Task: estimate the r2SCAN result for VNiB in Cmcm.
Answer: vanadium electric field gradient (V$_{zz}$) 0.77 ×10²¹ V/m², vanadium electric field gradient (EFG) asymmetry parameter 0.82, absolute value of the nuclear quadrupole coupling constant of vanadium 0.964 MHz, highest nuclear quadrupole resonance frequency of vanadium 0.192 MHz, nickel electric field gradient (V$_{zz}$) 1.34 ×10²¹ V/m² and nickel electric field gradient (EFG) asymmetry parameter 0.02

Task: estimate the HSE06 result for Ca$_3$Mn$_2$O$_6$ in I4/mmm.
Answer: magnitude of the largest Mn magnetic moment within atomic spheres 3.08 Bohr magnetons and magnitude of the largest O magnetic moment within atomic spheres 0.13 Bohr magnetons